Au substituting for Si at the 90° Shockley partial in elemental silicon (Si) (Fd-3m) (Burgers vector 1/6⟨112⟩, line along ⟨110⟩, glide plane (111), core structure: glide set, with the double-period reconstruction, one defect per 15.4 Å of line) was studied in HSE06 on r2SCAN geometries (remark: not checked against measurements), where its lowest-formation-energy charge state in the dislocation core, EF at midgap equals -1 e, its ground-state charge of the defect in bulk material away from the dislocation, EF at the middle of the band gap equals 0.00 e, its charge transition level ε(+1/0) at the dislocation core, relative to the bulk VBM equals 0.20 eV, its charge transition level ε(0/-1) at the dislocation core, relative to the bulk VBM equals 0.28 eV, its bulk defect level (+1/0) above Ev equals 0.26 eV and its bulk defect level (0/-1) above Ev equals 0.67 eV.